- H interstitial close to the Ge(111)/GeO2 interface, 2.2 Å from interface 1 in a-GeO2, bonded to 1 O for q = +1 and to 1 O for q = -1: TASK (remark: one site in one model; includes a wider rearrangement of the stack; the H stays a proton, with its electrons on the stack's own atoms; the same calculation in HSE06 missed its lab check) energy of the +1/-1 charge transition level above the valence-band maximum of germanium 0.55 eV
- complex of one oxygen vacancy and 2 hydrogen atoms near the interface of HfO2 on Ge(001), located 0.4 Å into the amorphous HfO2 film from interface 1, the upper (001) germanium surface: HISS (remark: one site in one model; one charge is only metastable; the passivant doesn't stay bonded at the defect; includes a wider rearrangement of the stack; the same calculation in HSE06 missed its lab check) energy of the +2/+1 charge transition level above the valence-band maximum of germanium 1.23 eV
- interstitial O near the interface of Al2O3 on Ge(001), 1.5 Å into the Ge from interface 2, the lower (001) face of Ge against Al2O3, bonded to 2 Ge at charge 0, bonded to 1 Al + 2 Ge at charge -2: TASK (remark: one site in one model; a metastable level in HSE06; not converged with the cell's size; the same calculation in HSE06 missed its lab check) energy of the -1/-2 charge transition level above the valence-band maximum of germanium 0.52 eV